Calculated properties

We ran ωB97M-V//r²SCAN+rVV10 on the ligand transfer F* + BBr3 → Br* + BFBr2, which hands Br to a top Hf atom (originally bonded to 6 F) on HfF4 surface with (100) orientation (1.52 nm^2 surface supercell) (remark: not checked against measurements) and found that its energy of the lowest-energy bound state located relative to the separated reactants is -1.23 eV and its ΔE_rxn from the most strongly bound state found to the separated products is 0.75 eV. When the ligand transfer F* + AlCl(CH3)2 → Cl* + AlF(CH3)2, which hands Cl to a top Ga atom (originally bonded to 3 F and 2 O; already with 2 Cl in place of as many F) on fluorinated β-Ga2O3(010), with 11.6 F per nm² (1.37 nm² cell) is calculated with ωB97M-V//r²SCAN+rVV10 (remark: not checked against measurements; the surface is metastable, as it has a lower form), the energy of the lowest-energy bound state located relative to the separated reactants is -2.87 eV.